DFT results

Within PET-OMat-S (machine-learned potential), rhombohedral RuFeO3 (R3m) is found to have an elastic constant C11 of 121.0 GPa, an elastic constant C12 of 57.76 GPa, an elastic constant C13 of 50.15 GPa, an elastic constant C33 of 132.7 GPa, an elastic constant C44 of -38.47 GPa and a highest zone-center phonon frequency of the computed cell of 689.9 cm^-1. monoclinic CdZn3S4 (Pm) (under biaxial strain of -0.8% in the (100) plane) was studied in DFT (PBEsol), where its first-shell Zn bond distance (max.) equals 2.346 Å and its relative change in the (100) interplanar spacing equals 0.572 %.